DFT results

Ta on W's site in free-standing monolayer WS2 (2H) under 2% biaxial tension / HSE06 hybrid DFT (remark: not checked against measurements) / neutral-defect formation energy versus bcc Ta and bcc W -0.83 eV